DFT results

r²SCAN+rVV10 run on F₆MgPb [R3̄], Bi_Pb center, 1 in every 4 substituted finished: net μ_spin per cell = 1 μ_B, maximum spin magnetic moment on a single atom = 0.194 μ_B
r²SCAN run on NaO₈Rb₃W₂ [P3̄m1], P_O center (2-fold site), 1 in every 16 substituted finished: net μ_spin per cell = 1 μ_B, maximum spin magnetic moment on a single atom = 0.440 μ_B